## tetragonal Ga5FeTa (space group P4/mmm, #123)
PET-OMat-S (machine-learned potential) results
K0: 116 GPa

## tetragonal ZnNi2Pd (space group P4/mmm, #123)
PET-OMat-S (machine-learned potential) results
K0: 162 GPa

## triclinic Li4B4TeSSe6 (space group P1, #1)
PET-OMAD-S (machine-learned potential) results
K0: 53 GPa

## hexagonal NbNaO2 (space group P-6m2, #187)
HISS+SOC results
K0: 168 GPa

## tetragonal Pt9Fe7 (space group I4/mmm, #139)
SevenNet-0 (machine-learned potential) results
remark: not the ground state
K0: 196 GPa

## orthorhombic NiIrSr (space group Imma, #74)
r2SCAN results
K0: 122 GPa

## tetragonal SnNiPd2 (space group P4/nmm, #129)
r2SCAN results
K0: 172 GPa

## tetragonal SnCuAu2 (space group P4/mmm, #123)
PBEsol results
K0: 130 GPa

## monoclinic CuAlSSe (space group C2/m, #12)
PET-OMAD-S (machine-learned potential) results
K0: 75 GPa

## rhombohedral Zn2Cd3Se4Te (space group R3m, #160)
PET-OMAD-S+D3(BJ) (machine-learned potential) results
K0: 56 GPa

## trigonal IrKSe2 (space group P-3m1, #164)
GAM results
K0: 52 GPa

## Sr2AuP (space group R3m), on the lattice of Ba2AuP
LC-ωPBE+SOC results
K0: 14 GPa

## Ga2Al2P3Sb (space group Cm)
MACE-MPA-0+D3(BJ) (machine-learned potential) results
K0: 82 GPa

## tetragonal GaAuS2 (space group P42/m, #84), same cell size and shape as AuAlS2
PET-OMat-S (machine-learned potential) results
K0: 10 GPa

## V2Mn3CoSn2 (space group R3m)
PBEsol results
K0: 219 GPa

## orthorhombic Cu2Nb (space group Immm, #71)
PET-OMat-S (machine-learned potential) results
remark: doubtful: it relaxed to a cell whose proportions differ from the given one's by over 8%
K0: 160 GPa